Simulation summary

We ran MACE-MPA-0 (machine-learned potential) on Ti2CGe MAX phase (uniaxial [0001] strain of +1.5%) and found that its volume per atom is 13 Å³ per atom.

We ran optB88-vdW on GeSiC2 (#160) (biaxial ε∥ = +1%, (0001) plane) and found that its theoretical minimum vertical band gap is 2.054 eV.

When NaInSe2 (#12) is calculated with PET-OMAD-S (machine-learned potential), the Debye temperature from elastic constants is 242.8 K.

When alpha-Ti (P63/mmc) is calculated with GGA-PBEsol, the Debye temperature from elastic constants is 401.8 K. Experimentally, it has a Debye temperature of 420 K (hcp, determined near 4 K).